h-BN [P63/mmc], Mg on B's site next to O on N's site, at the measured lattice, charge -1, spin 1/2, about Cs symmetry, nucleus: Mg with 3 N at 1.92 to 2.29 Å and 1 O at 2.01 Å, part of the defect, 2.39 Å from the atom with the most spin
functional: r2SCAN on HSE06 geometries
remark: the isotropic part lacks core polarization
isotropic part of the ²⁵Mg hyperfine tensor: -46.6 MHz
²⁵Mg axial hyperfine parameter b (A∥ = a + 2b): -4.02 MHz

rock-salt magnesium oxide, O-site F paired with Mg-site Sc, charge +1, spin 1/2, about C2v symmetry, nucleus: Mg with 6 O at 2.10 to 2.13 Å, 2.97 Å from the atom with the most spin, mean of 2 alike
functional: DFT-HSE06
remark: the isotropic part lacks core polarization
isotropic part of the ²⁵Mg hyperfine tensor: 0.58 MHz
²⁵Mg axial hyperfine parameter b (A∥ = a + 2b): -0.21 MHz

cubic carbon [Fd-3m, cubic], substitutional Mg paired with substitutional Sn, charge -1, spin 1/2, about C1 symmetry, nucleus: Mg with 9 C at 1.82 to 2.07 Å and 1 Sn at 2.30 Å, part of the defect, 1.82 Å from the atom with the most spin
functional: r2SCAN on HSE06 geometries
remark: the isotropic part lacks core polarization
isotropic part of the ²⁵Mg hyperfine tensor: 3.09 MHz
²⁵Mg axial hyperfine parameter b (A∥ = a + 2b): -0.32 MHz

bixbyite indium oxide, In-site Mg paired with In-site Mg, charge -1, spin 1/2, on the In site with 6 O at a mean 2.18 Å and the In site with 6 O at a mean 2.19 Å, about C1 symmetry, nucleus: Mg with 6 O at 2.10 to 2.18 Å, part of the defect, 2.1 Å from the atom with the most spin
functional: PBEsol on HSE06 geometries
remark: this charge is never the stable one; the isotropic part lacks core polarization
isotropic part of the ²⁵Mg hyperfine tensor: 3.14 MHz
²⁵Mg axial hyperfine parameter b (A∥ = a + 2b): -0.15 MHz

α-alumina [R-3c, rhombohedral], Al-site Mg paired with O-site N, charge -1, spin 1/2, about C1 symmetry, nucleus: Mg with 5 O at 1.93 to 2.12 Å and 1 N at 2.18 Å, part of the defect, 2.18 Å from the atom with the most spin
functional: r2SCAN on HSE06 geometries
remark: the isotropic part lacks core polarization
isotropic part of the ²⁵Mg hyperfine tensor: -2.97 MHz
²⁵Mg axial hyperfine parameter b (A∥ = a + 2b): -1.30 MHz

m-hafnium oxide, Hf-site Mg paired with Hf-site Sn, charge -1, spin 1/2, about C1 symmetry, nucleus: Mg with 6 O at 2.01 to 2.25 Å, part of the defect, 2.17 Å from the atom with the most spin
functional: r2SCAN on HSE06 geometries
remark: this charge is never the stable one; the isotropic part lacks core polarization
isotropic part of the ²⁵Mg hyperfine tensor: 1.99 MHz
²⁵Mg axial hyperfine parameter b (A∥ = a + 2b): -0.19 MHz

4H-silicon carbide, Si-site Mg paired with C-site P, 4H polytype, charge +2, spin 3/2, on the quasi-cubic site of C and the quasi-cubic site of Si, about C3v symmetry, nucleus: Mg with 4 C at 2.09 to 2.36 Å and 1 P at 2.39 Å, part of the defect, 2.09 Å from the atom with the most spin
functional: DFT-HSE06
remark: the isotropic part lacks core polarization
isotropic part of the ²⁵Mg hyperfine tensor: -4.80 MHz
²⁵Mg axial hyperfine parameter b (A∥ = a + 2b): 1.20 MHz

hexagonal germanium dioxide, Ge-site Mg, charge +2, spin 2, about C1 symmetry, nucleus: Mg with 5 O at 2.00 to 2.24 Å, part of the defect, 3.42 Å from the atom with the most spin
functional: r2SCAN on HSE06 geometries
remark: a lower, rearranged state exists; the ground state is unsure; the isotropic part lacks core polarization
isotropic part of the ²⁵Mg hyperfine tensor: 2.20 MHz
²⁵Mg axial hyperfine parameter b (A∥ = a + 2b): 0.04 MHz